Crystal; Case; Theory; Remark; Result
gas-phase reaction In(OSiMe3)3 → In(OSiMe3)2 + OSiMe3; -; ωB97M(2)//PBE0-D3(BJ); not checked against measurements; bond dissociation enthalpy at 298 K 376.1 kJ/mol
N2H4 adsorbed on ethylbenzene-precovered Mo(110) (1.7 PhEt/nm²); 1.75 nm² cell, PhEt: ethylbenzene; r2SCAN+rVV10//rev-vdW-DF2; "the same calculation in rev-vdW-DF2 missed its lab check on clean surfaces; the search may have missed a lower arrangement of the layer; the clean surface's cell may differ in width"; change in adsorption energy from the clean surface (positive if weaker) 0.51 eV
aqueous half-reaction [RuOF3(OH)(H2O)] + 2 e⁻ ⇌ [RuF3(OH)3]²⁻; -; PBE0-D3(BJ)/SMD//B3LYP-D4 with 12 explicit outer waters; "the method's mean absolute error on like measurements is 0.19 V; a closed shell was kept, though an open one is lower"; standard reduction potential vs SHE 1.53 V
reaction Ta(N(CH3)2)N* → Ta(N(CH3)2)* + N* on N-terminated ε-TaN(10-11); -; optB88-vdW//rev-vdW-DF2; this method puts whole depositions too far uphill; reaction energy (each species adsorbed separately) 1.02 eV